Computed values

oxygen vacancy near the a-Al2O3/a-SiO2 interface, 5.2 Å into the amorphous Al2O3 from interface 1, at a site bonded to 4 Al / TASK (remark: one site in one model; not converged with the cell's size; the same calculation in HSE06 missed its lab check) / Et − Ev (0/-2), a-Al2O3: 4.58 eV